DFT results

pseudomorphic Al/Mo(110); rev-vdW-DF2 (remark: the same calculation in r2SCAN+rVV10 missed its lab check on wetting; a layer relaxed to another structure in this method); energy cost per atom of growing monolayer 3 from strain-free bulk metal: 0.04 eV